Crystal & Symmetry & System & Theory & Result \\
\hline
wurtzite aluminum nitride & P63mc, No. 186 & Zn atom occupying an Al lattice site complexed with H at an interstitial site, charge state 0, C_3v symmetry & HSE06 at r2SCAN's lattice & hydrogen–nitrogen bond distance in the defect center 1.009 Å \\
beta-silicon nitride & - & Ti atom occupying a Si lattice site complexed with H at an interstitial site, charge state +1, C1 symmetry & r²SCAN & hydrogen–nitrogen bond distance in the defect center 1.071 Å; H···A distance (A = nearest acceptor faced by the defect H, here N) 1.643 Å; total spin magnetic moment 0 μ_B \\
Si2N2O & Cmc21 & Al on Si's site next to interstitial H, charge 0, C1 symmetry & HSE06 at r2SCAN's lattice & hydrogen–nitrogen bond distance in the defect center 1.029 Å; H···A distance (A = nearest acceptor faced by the defect H, here O) 2.417 Å \\
wurtzite GaN & P63mc & Fe on Ga's site next to interstitial H, charge +1, C3v symmetry & r²SCAN & hydrogen–nitrogen bond distance in the defect center 1.017 Å; total spin magnetic moment 5 μ_B \\
baddeleyite-type hafnia & - & N atom occupying an O lattice site complexed with H at an interstitial site, charge state +2, 3-fold coordinated O site, C1 symmetry & RPBE at r2SCAN's lattice & hydrogen–nitrogen bond distance in the defect center 1.025 Å; H···A distance (A = nearest acceptor faced by the defect H, here O) 2.133 Å \\
zinc-blende gallium arsenide & F-43m, No. 216 & N atom occupying an As lattice site complexed with H at an interstitial site, charge state +1, C_3v symmetry & r²SCAN & bond length r(H–N) at the defect centre (64-site cell, one-point Brillouin-zone sampling) 1.026 Å; total spin magnetic moment 0 μ_B \\
MgO & Fm-3m & N on O's site next to interstitial H, charge 0, C3v symmetry & PBEsol at r2SCAN's lattice & hydrogen–nitrogen bond distance in the defect center 1.026 Å; H···A distance (A = nearest acceptor faced by the defect H, here O) 2.207 Å \\
germanium-I & - & N substitutional complexed with H at an interstitial site, C_3v configuration in the 0 charge state, lattice constants fixed at measured values & r²SCAN & bond length r(H–N) at the defect centre (64-site cell, one-point Brillouin-zone sampling) 1.058 Å; total spin magnetic moment 0 μ_B \\
h-boron nitride & P63/mmc, No. 194 & H at an interstitial site, C_3v configuration in the +1 charge state, lattice constants fixed at measured values & HSE06 & hydrogen–nitrogen bond distance in the defect center 1.038 Å; H···A distance (A = nearest acceptor faced by the defect H, here N) 2.504 Å \\
tetragonal hafnium silicate & I41/amd, No. 141 & N atom occupying an O lattice site complexed with H at an interstitial site, charge state 0, C1 symmetry & PBEsol at r2SCAN's lattice & hydrogen–nitrogen bond distance in the defect center 1.041 Å; H···A distance (A = nearest acceptor faced by the defect H, here O) 2.077 Å \\
α-quartz silica & - & N atom occupying an O lattice site complexed with H at an interstitial site, charge state 0, C1 symmetry & HSE06 at r2SCAN's lattice & hydrogen–nitrogen bond distance in the defect center 1.014 Å; H···A distance (A = nearest acceptor faced by the defect H, here O) 2.384 Å \\